DFT results

According to r2SCAN+rVV10, Al substituting for Pb in PbGeI4 in C2/m (16.7% Al) has a net spin moment of the cell of 1 μB and a largest spin moment on one atom of 0.445 μB.
At the BEEF-vdW level, LaLuW<sub>3</sub>O<sub>12</sub> in Cc shows a mean electron effective mass of 2.64 m_e.